Simulation summary

Ag2HgSiSe4 [Pmn21]; r²SCAN+rVV10; magnetic moment: 0.00 μB/atom
Ca-Al compound CaAl12 [I4/mmm]; DFT-r2SCAN; magnetic moment: 0.00 μB/atom